With r2SCAN+rVV10 shifted to the HSE06 gap, we obtain for C5H6O7U (P2_1) a refractive index at 589 nm (at 25° from a) of 1.66, a refractive index at 589 nm (along b) of 1.70 and a refractive index at 589 nm (at 40° from c) of 1.78.

With r²SCAN, we obtain for VCo4Ga5 (P4/mmm) a net magnetic moment of 0.0 μB per atom.

Calculations on InZrTaO6 (P-31c) with r²SCAN yield a distance to the next valence band of 0.00 eV.

Calculations on Ta2PtTe6 (C2/m) with r2SCAN+rVV10 yield a wavelength (dip in reflectance) of 400 nm and a reflectance (dip in reflectance) of 38 %.

Calculations on LaYO2I2 (P4mm) with r2SCAN+rVV10 yield an electron mass (in the ab plane) of 0.94 m_e and an electron mass (along c) of 1.8 m_e.

Calculations on Ag3Sn4 (C2/m) with r²SCAN yield a width of hyperbolic range of 0.00 eV and a mean interband ε2 from 800 to 2500 nm of 55.

With r2SCAN+U, we obtain for Fe2O(BO3) (P2_1/c) an elastic constant (C11) of 224 GPa, an elastic constant (C12) of 108 GPa, an elastic constant (C13) of 93.3 GPa, an elastic constant (C22) of 251 GPa, an elastic constant (C23) of 120 GPa and an elastic constant (C33) of 291 GPa.

With r2SCAN+U, we obtain for langbeinite-type Cs2Ni2Mo3O12 a shear modulus of 32.1 GPa, a Young's modulus of 79.4 GPa, a Poisson ratio of 0.23, a density of 4.58 g/cm³, a hydrostatic bulk modulus of 49.8 GPa and a universal anisotropy index of 0.07.

With r²SCAN, we obtain for Sc2Se (C2/m) a states at the Fermi level per eV per atom of its element (Sc 3d) of 0.83 and a states at the Fermi level per eV per atom of its element (Se 4p) of 0.057.

Calculations on Sc6CoAl2 (P-62m) with r²SCAN yield a formation energy of -0.3 eV per atom.

Calculations on CsAc(SeO4)2 (P-3) with r2SCAN with spin–orbit coupling yield a valence spin splitting of 0.00 meV, a valence spin splitting coefficient α of 0.00 eV Å, a conduction spin splitting of 0.00 meV and a conduction spin splitting coefficient α of 0.00 eV Å.

Calculations on EuZrI6 (C2/c) with r2SCAN+rVV10 yield an other spins edge below the valence band top of 1.66 eV and an other spins edge above the conduction band bottom of 0.15 eV.

Calculations on Cd(NO3)2·4H2O (Fdd2) with r2SCAN+rVV10 yield a shear modulus of 12.1 GPa, a Young's modulus of 31.6 GPa, a Poisson ratio of 0.31, a density of 2.69 g/cm³, a hydrostatic bulk modulus of 26.8 GPa and a universal anisotropy index of 0.31. Experimentally, Cd(NO3)2·4H2O (Fdd2) has a density of 2.45 g/cm³.

Calculations on BaCo2O4 (Pmmn) with r2SCAN+U yield a shear modulus of 56.7 GPa, a Young's modulus of 151 GPa, a Poisson ratio of 0.33, a density of 6.14 g/cm³, a hydrostatic bulk modulus of 149 GPa and a universal anisotropy index of 4.0.

Calculations on Fr2HgTe2 (C2/m) with r2SCAN+rVV10 yield a mean Bader basin volume (Fr) of 45.9 Å³, a mean Bader basin volume (Hg) of 37.0 Å³ and a mean Bader basin volume (Te) of 52.9 Å³.

With r2SCAN+rVV10, we obtain for C13H14AgF3N2O5S (P-1) an energy above hull of 297 meV/atom, a cohesive energy of 4.69 eV/atom and a density of 1.99 g/cm³.

Calculations on Ni6AuZnN2 (Fm-3m) with r²SCAN yield a net magnetic moment of 0.0 μB per atom.

With r²SCAN, we obtain for Ca2Pd7ZnP3 (I-4m2) a reflectance (450 nm) of 49 %, a reflectance (550 nm) of 55 %, a reflectance (633 nm) of 48 % and a reflectance (650 nm) of 49 %.

With r²SCAN, we obtain for Sr8PdGe2 (C2/m) a field gradient Vzz (Pd) of -5.69 ×10²¹ V/m², a field gradient's asymmetry (Pd) of 0.17, a quadrupole coupling size (Pd) of 90.7 MHz, a highest NQR line (Pd) of 27.1 MHz, a field gradient Vzz (Ge) of 3.19 ×10²¹ V/m² and a field gradient's asymmetry (Ge) of 0.79.

Calculations on Zr5Ga2Sn2 (Cmce) with r²SCAN yield a volume of 22 Å³ per atom.

With r2SCAN+rVV10, we obtain for In3Sb2 (P-3m1) an electrons per atom (filled shells, In 5s) of 1.4, a band centre from the Fermi level (filled shells, In 5s) of -4.66 eV, an electrons per atom (filled shells, In 5p) of 1.5, an electrons per atom (filled shells, Sb 5s) of 1.6, a band centre from the Fermi level (filled shells, Sb 5s) of -9.35 eV and an electrons per atom (filled shells, Sb 5p) of 3.4.

With r²SCAN, we obtain for Li5AlSi2O8 (C2) a formation energy of -2.8 eV per atom.

Calculations on C14H20O8 (C2) with r2SCAN+rVV10 shifted to the HSE06 gap yield a refractive index at long wavelengths of 1.57, an electronic permittivity of 2.46, a refractive index at 589 nm of 1.58, a birefringence at long wavelengths of 0.051, a birefringence at 589 nm of 0.054 and a Abbe number of 70.

Calculations on YNiIr2B (P4/mmm) with r²SCAN (remark: metallic, and in good metals electrons carry most of the heat) yield a bulk over shear modulus of 2.38, a longitudinal sound speed of 5.05 km/s, a transverse sound speed of 2.62 km/s, a mean sound speed of 2.94 km/s, a Debye temperature of 361 K and a minimum lattice thermal conductivity of 0.98 W/(m K).